Simulation summary

Q: What does r²SCAN+U give for Cu₁₆O₂₄Sr₇Zn (Pm, no. 6)?
A: The ρ_calc is 5.52 g/cc and the energy relative to competing phases is 53 meV per atom.

Q: What does DFT (r2SCAN) give for O₄PRb₃ (Pmmn, no. 59)?
A: The ρ_calc is 3.89 g/cc, the energy relative to competing phases is 16 meV per atom and the cohesive energy Ec is 4.46 eV/atom.

Task: estimate the r²SCAN+U result for BaSrMn2O5 (Pbam).
Answer: ρ_calc 5.72 g/cc and energy relative to competing phases 11 meV per atom

Q: What does DFT (r2SCAN) give for Hf₅NaSi₇Te₇Ti₂ (C2/m, no. 12)?
A: The ρ_calc is 6.58 g/cc, the energy relative to competing phases is 41 meV per atom, the cohesive energy Ec is 4.90 eV/atom and the total DOS at the Fermi energy is 0.30 per eV per atom.

When CTa (cubic, Fm-3m) is measured, the cohesive energy is 8.51 eV per atom (atomization energy from thermochemical data at 298 K). When CTa (rock salt, Fm-3m) is measured, the density is 14800 kg/m³.
Q: What does DFT (r2SCAN) give for WC-type CTa (P6̄m2, no. 187)?
A: The ρ_calc is 13.87 g/cc, the cohesive energy Ec is 8.01 eV/atom and the total DOS at the Fermi energy is 0.38 per eV per atom.

Task: estimate the DFT (r2SCAN) result for Hf₉O₂₁TaTl (P1̄, no. 2).
Answer: ρ_calc 9.91 g/cc, energy relative to competing phases 58 meV per atom and cohesive energy Ec 7.50 eV/atom

Task: estimate the r²SCAN+rVV10 result for AlCsO₄Ti (Pna2₁, no. 33).
Answer: ρ_calc 3.61 g/cc, energy relative to competing phases 1 meV per atom and cohesive energy Ec 6.08 eV/atom

Task: estimate the DFT (r2SCAN) result for SrSc39O5N35 (P4/m).
Answer: ρ_calc 4.37 g/cc, energy relative to competing phases 25 meV per atom, cohesive energy Ec 6.58 eV/atom and total DOS at the Fermi energy 0.11 per eV per atom

Task: estimate the r²SCAN+rVV10 result for O₁₄V₂W₃ (R3̄m, no. 166).
Answer: ρ_calc 5.63 g/cc, energy relative to competing phases 110 meV per atom and cohesive energy Ec 6.23 eV/atom

Task: estimate the r²SCAN+rVV10 result for BaCu₉KP₉Sr₈ (R3m, no. 160).
Answer: ρ_calc 4.63 g/cc, energy relative to competing phases 32 meV per atom, cohesive energy Ec 4.03 eV/atom and total DOS at the Fermi energy 0.11 per eV per atom

Task: estimate the r²SCAN+rVV10 result for Br₇PbRb₈ (P4̄3m, no. 215).
Answer: ρ_calc 3.70 g/cc, energy relative to competing phases 19 meV per atom and cohesive energy Ec 3.02 eV/atom

Task: estimate the DFT (r2SCAN) result for CsHf₆N₁₂Zr₃ (C2/m, no. 12).
Answer: ρ_calc 7.72 g/cc, energy relative to competing phases 48 meV per atom, cohesive energy Ec 6.88 eV/atom and total DOS at the Fermi energy 0.21 per eV per atom

Q: What does DFT-PBEsol give for Hf3Zr2Hg2C2N2 (R-3m)?
A: The ρ_calc is 12.13 g/cc, the energy relative to competing phases is 12 meV per atom and the total DOS at the Fermi energy is 0.21 per eV per atom.

Task: estimate the r²SCAN+U+rVV10 result for CuN₂O₆ (P2₁/c, no. 14).
Answer: ρ_calc 3.10 g/cc and energy relative to competing phases -74 meV per atom

Task: estimate the r²SCAN+rVV10 result for BrGe₄SiY₃ (Pmmn, no. 59).
Answer: ρ_calc 5.65 g/cc, energy relative to competing phases 60 meV per atom, cohesive energy Ec 4.84 eV/atom and total DOS at the Fermi energy 0.31 per eV per atom

Q: What does DFT (r2SCAN) give for Cs₂NiO₁₂W₃ (R32, no. 155)?
A: The ρ_calc is 6.84 g/cc, the energy relative to competing phases is 50 meV per atom and the cohesive energy Ec is 5.66 eV/atom.

Task: estimate the DFT (r2SCAN) result for Ni9Be3Si4 (Pm-3m).
Answer: ρ_calc 6.95 g/cc, energy relative to competing phases 35 meV per atom, cohesive energy Ec 4.98 eV/atom and total DOS at the Fermi energy 0.48 per eV per atom

Task: estimate the r²SCAN+rVV10 result for B₃Cd₂Ti₂ (R3̄m, no. 166).
Answer: ρ_calc 6.73 g/cc, energy relative to competing phases 3 meV per atom, cohesive energy Ec 5.23 eV/atom and total DOS at the Fermi energy 0.20 per eV per atom

Q: What does r²SCAN+D4 give for BiLaOS₂ (Pmn2₁, no. 31)?
A: The ρ_calc is 6.19 g/cc and the energy relative to competing phases is -5 meV per atom.

Q: What does DFT (r2SCAN) give for AlMo₄N₆ (P3̄1m, no. 162)?
A: The ρ_calc is 7.44 g/cc and the cohesive energy Ec is 5.71 eV/atom.

Task: estimate the r²SCAN+rVV10 result for HgMg₂Te₃ (Cc, no. 9).
Answer: ρ_calc 5.17 g/cc, energy relative to competing phases 12 meV per atom and cohesive energy Ec 2.69 eV/atom

Task: estimate the DFT (r2SCAN) result for Li4Mg5Ta2O12 (C2).
Answer: ρ_calc 5.21 g/cc and cohesive energy Ec 5.68 eV/atom

Task: estimate the r²SCAN+rVV10 result for GdGe₆In₁₁SeTe₃₅ (P1, no. 1).
Answer: ρ_calc 5.28 g/cc, energy relative to competing phases 127 meV per atom and cohesive energy Ec 2.96 eV/atom

Q: What does r²SCAN+U give for Co₄CsCu₃Mn₂O₁₂ (P1̄, no. 2)?
A: The ρ_calc is 5.35 g/cc and the energy relative to competing phases is 17 meV per atom.

Task: estimate the DFT (r2SCAN) result for Mo2Ir2B (P63/mmc).
Answer: ρ_calc 14.69 g/cc, energy relative to competing phases 349 meV per atom, cohesive energy Ec 6.42 eV/atom and total DOS at the Fermi energy 0.66 per eV per atom

Q: What does DFT (r2SCAN) give for B₂Na₄O₅ (C2/c, no. 15)?
A: The ρ_calc is 2.31 g/cc, the energy relative to competing phases is 93 meV per atom and the cohesive energy Ec is 4.98 eV/atom.

Q: What does DFT (r2SCAN) give for AuInO2 (P63/mmc)?
A: The ρ_calc is 9.68 g/cc, the energy relative to competing phases is 26 meV per atom and the cohesive energy Ec is 4.05 eV/atom.

Q: What does DFT (r2SCAN) give for AlPt₃Si₅ (Imm2, no. 44)?
A: The ρ_calc is 8.68 g/cc, the energy relative to competing phases is -13 meV per atom, the cohesive energy Ec is 5.47 eV/atom and the total DOS at the Fermi energy is 0.14 per eV per atom.

Task: estimate the r²SCAN+rVV10 result for F₄O₄Sn₃ (P1̄, no. 2).
Answer: ρ_calc 5.94 g/cc and cohesive energy Ec 4.55 eV/atom

Task: estimate the DFT (r2SCAN) result for C₅Nb₄ (Pm, no. 6).
Answer: ρ_calc 7.02 g/cc, energy relative to competing phases 279 meV per atom, cohesive energy Ec 7.37 eV/atom and total DOS at the Fermi energy 0.30 per eV per atom

Q: What does r²SCAN+D4 give for Po₂S₁₁Se₁₁W₁₂ (P31m, no. 157)?
A: The ρ_calc is 8.73 g/cc and the energy relative to competing phases is 44 meV per atom.

Q: What does DFT (r2SCAN) give for orthorhombic AlO₃Tm?
A: The ρ_calc is 8.18 g/cc.